Cl6 Cs2 Ge1 Hg1 in #225; HSE06; calculated electronic band gap: 1.26 eV
Ti5NbSn2 in I4/mmm; r²SCAN; ε$_2$ at 3 eV excluding the intraband (Drude) term: 14; ε$_2$ at 5 eV excluding the intraband (Drude) term: 9.8